Within DFT-r2SCAN, BaSn2PAs (space group P4mm) is found to have a lattice parameter along the a axis of 5.156 Å, a unit-cell parameter c of 6.414 Å, a ρ_calc of 4.680 g/cm³, an average nearest-neighbor distance of 2.794 Å, a shortest bond length from Ba to its first coordination sphere of 3.098 Å and a distance from barium to the furthest atom in its first coordination sphere of 3.316 Å.
In5N2Sb3 (space group I-4m2) was studied in DFT-PBE, where its lattice parameter along the a axis equals 4.140 Å, its unit-cell parameter c equals 31.36 Å, its ρ_calc equals 5.978 g/cm³, its average nearest-neighbor distance equals 2.506 Å, its shortest bond length from N to its first coordination sphere equals 2.305 Å and its distance from nitrogen to the furthest atom in its first coordination sphere equals 2.321 Å.
WMoS3Se (space group P3m1) was studied in PBE+D3(BJ), where its lattice parameter along the a axis equals 3.182 Å, its unit-cell parameter c equals 12.24 Å, its ρ_calc equals 7.040 g/cm³ and its average nearest-neighbor distance equals 2.426 Å.
Li2VFeS4 (space group C2/m) was studied in DFT-PBEsol, where its lattice parameter along the a axis equals 13.07 Å, its unit cell dimension b equals 3.354 Å, its unit-cell parameter c equals 5.803 Å, its ρ_calc equals 3.627 g/cm³, its average nearest-neighbor distance equals 2.347 Å and its cell angle beta (conventional cell) equals 116.4 degrees.
1T-palladium ditelluride (external pressure of 3 GPa) was studied in DFT-PBEsol, where its lattice parameter along the a axis equals 3.991 Å, its unit-cell parameter c equals 4.964 Å, its ρ_calc equals 8.767 g/cm³ and its average nearest-neighbor distance equals 2.675 Å. Measurements on PdTe2 (CdI2 type, P-3m1) at ambient pressure find a density of 8.29 g/cm³ (polycrystal). Measurements on PdTe2 (merenskyite, P-3m1) at ambient pressure find a = 4.037, c = 5.132 Å.
Within PBE+D3(BJ), SnMoS4 (space group P-6m2) (under biaxial strain of -0.75% in the (0001) plane) is found to have a lattice parameter along the a axis of 3.342 Å, a unit-cell parameter c of 11.91 Å, a ρ_calc of 4.942 g/cm³, an average nearest-neighbor distance of 2.493 Å, a shortest bond length from Mo to its first coordination sphere of 2.447 Å and a distance from molybdenum to the furthest atom in its first coordination sphere of 2.447 Å.
Within DFT-PBE, TaSiC2 (space group P3m1) is found to have a lattice parameter along the a axis of 3.220 Å, a unit-cell parameter c of 5.556 Å, a ρ_calc of 7.757 g/cm³, an average nearest-neighbor distance of 1.970 Å, a shortest bond length from Ta to its first coordination sphere of 2.060 Å and a distance from tantalum to the furthest atom in its first coordination sphere of 2.179 Å.
ZB gallium arsenide was studied in DFT-PBE, where its lattice parameter along the a axis equals 5.748 Å, its ρ_calc equals 5.060 g/cm³, its average nearest-neighbor distance equals 2.489 Å, its shortest bond length from As to its first coordination sphere equals 2.489 Å and its distance from arsenic to the furthest atom in its first coordination sphere equals 2.489 Å. As measured, it has a = 5.65 Å (300 K) and a density of 5.3 g/cm³ (298 K).
barium yttrium tantalate (Ba2YTaO6) (space group P4/mmm) (-1% strain applied along the [110] axis) was studied in DFT-PBEsol, where its lattice parameter along the a axis equals 5.936 Å, its unit-cell parameter c equals 4.221 Å, its ρ_calc equals 7.153 g/cm³, its average nearest-neighbor distance equals 2.205 Å, its shortest bond length from Y to its first coordination sphere equals 2.110 Å and its distance from yttrium to the furthest atom in its first coordination sphere equals 2.256 Å.
Na3V3O8 (space group P-3m1) was studied in PBE+U, where its lattice parameter along the a axis equals 5.621 Å and its unit-cell parameter c equals 6.881 Å.
Within DFT-PBEsol, CuIn2 (space group Amm2) (at 0.5 GPa) is found to have a lattice parameter along the a axis of 4.204 Å, a unit cell dimension b of 3.055 Å, a unit-cell parameter c of 19.87 Å, a ρ_calc of 7.631 g/cm³, an average nearest-neighbor distance of 2.735 Å and a shortest bond length from In to its first coordination sphere of 2.605 Å.
Ba3AsPO8 (space group R3m) was studied in DFT-r2SCAN, where its lattice parameter along the a axis equals 5.701 Å, its unit-cell parameter c equals 21.17 Å, its ρ_calc equals 5.400 g/cm³, its average nearest-neighbor distance equals 1.862 Å, its shortest bond length from O to its first coordination sphere equals 1.541 Å and its distance from oxygen to the furthest atom in its first coordination sphere equals 1.702 Å.
PtCo11 (space group Pmm2) (external pressure of 10 GPa) was studied in DFT-PBEsol, where its lattice parameter along the a axis equals 2.484 Å, its unit cell dimension b equals 11.86 Å, its unit-cell parameter c equals 4.249 Å, its ρ_calc equals 11.19 g/cm³, its average nearest-neighbor distance equals 2.396 Å and its avg. NN distance at the Pt site (12 neighbors) equals 2.498 Å.
Within DFT-r2SCAN, AlB3Sb4 (space group P-43m) is found to have a lattice parameter along the a axis of 5.516 Å, a ρ_calc of 5.407 g/cm³, an average nearest-neighbor distance of 2.368 Å, a shortest bond length from B to its first coordination sphere of 2.345 Å and a distance from boron to the furthest atom in its first coordination sphere of 2.345 Å.
Within DFT-PBEsol, NbTiO4 (space group P4/mmm) is found to have a lattice parameter along the a axis of 3.445 Å, a unit-cell parameter c of 4.869 Å, a ρ_calc of 5.883 g/cm³, an average nearest-neighbor distance of 2.108 Å, a shortest bond length from Nb to its first coordination sphere of 2.112 Å and a distance from niobium to the furthest atom in its first coordination sphere of 2.112 Å.
ordered In0.5Ga0.5N (space group P3m1) (+1% strain applied along the [11-20] axis) was studied in DFT-PBE, where its lattice parameter along the a axis equals 3.398 Å, its unit-cell parameter c equals 16.66 Å, its ρ_calc equals 6.315 g/cm³, its average nearest-neighbor distance equals 2.029 Å, its shortest bond length from Ga to its first coordination sphere equals 1.948 Å and its distance from gallium to the furthest atom in its first coordination sphere equals 2.060 Å.